formula & symmetry & theory & bulk modulus [GPa] \\
\hline
Al8Au4GaSr & #99 & r2SCAN & 99 \\
MoPt2 & #71 & r2SCAN & 296 \\
O11P2W2 & #11 & r2SCAN & 63 \\
In2SnSr & #11 & r2SCAN & 36 \\
ordered In1.5Ga0.5Sn & #65 & r2SCAN & 43 \\
Cs3MnO3 & #2 & r²SCAN+U & 30 \\
Ir2MnRu & #123 & r2SCAN & 264 \\
CoPd4Al5 & P4/mmm & r2SCAN & 172 \\
In4As3Te & I-42m & r²SCAN+rVV10 & 46 \\
Fe3O3S2Sr2 & #55 & r2SCAN & 93 \\
Al2BCaRu2 & #123 & r2SCAN & 130 \\
In2Pt2RhZnZr3 & #38 & r2SCAN & 143 \\
Hf3In & #221 & r2SCAN & 110 \\
AlWO4 & P21/c & r²SCAN+U & 243 \\
La2ScY & #47 & r2SCAN & 34 \\
gamma-Cl2Pd & - & r²SCAN+rVV10 & 28 \\
Al3Ni2Sc & #191 & r2SCAN & 130 \\
AlCoFeSi & #216 & r2SCAN & 215 \\
BaGeO3 & #2 & r2SCAN & 63 \\
Rh2S6Ta9 & #189 & r2SCAN & 137 \\
NiPtSr2 & #160 & r²SCAN+rVV10 & 32 \\
Ir3Ge4 & C2/m & r2SCAN & 146 \\
Ba2In5P5 & #62 & r²SCAN+rVV10 & 53 \\
N3NiO9 & #46 & r²SCAN+U & 25 \\